Computed values

Q: What does r2SCAN give for In3B3As2Sb4 [P3m1]?
A: The calculated density is 5.965 g cm⁻³, the mean nearest-neighbour distance is 2.495 Å, the lattice constant a is 3.568 Å, the lattice constant c is 25.59 Å and the average distance from the B site to its 4 nearest neighbors is 2.200 Å.

Q: What does rVV10 give for Sc2S2BrI [Pmm2]?
A: The lowest Γ-point phonon frequency excluding acoustic modes (imaginary reported as negative) is 58.60 cm⁻¹.

Q: What does HSE06 give for CaB2HfO6 [R-3c] (remark: without LO-TO splitting)?
A: The highest Γ-point phonon frequency is 1273 cm⁻¹.

Task: estimate the r²SCAN+SOC result for L10 NiPd [P4/mmm].
Answer: magnetic moment 0.60 μB/atom